HSE gives the Ba_Zn defect in zinc-blende ZnS [F-43m, no. 216] (remark: a charge may not be stable) a ZPL energy for electron capture by the +1 charge state of 3.16 eV, an E_rel (e⁻ capture at q = +1) of 0.72 eV, a ⟨ħω⟩ (e⁻ capture, initial q = +1) of 26 meV, a lower bound to the Huang-Rhys S factor for electron capture at a centre in charge state +1 of 27.2, a classical electron capture barrier for charge state +1 of 2.06 eV and an emission peak energy for radiative electron capture in charge state +1 of 2.44 eV.
r²SCAN with HSE06 band edges predicts that the W_Al defect in luzonite Ga0.75Al0.25As (alloy with an ordered atomic arrangement) has a ZPL energy for hole capture by the 0 charge state of 1.01 eV, a Franck–Condon shift for hole capture at charge 0 of 0.06 eV and a PL band width W(300 K) for hole capture by the 0 state of 0.13 eV.
HSE predicts that the Pd_i defect in ordered Hf0.5Zr0.5O2 [Cmmm, no. 65] (remark: a lower state may be missing; this method missed its lab check on levels) has a ZPL energy for electron capture by the +2 charge state of 2.76 eV, an E_rel (e⁻ capture at q = +2) of 1.50 eV, an emission peak energy for radiative electron capture in charge state +2 of 1.26 eV and an emission FWHM at 300 K for electron capture in charge state +2 of 0.81 eV.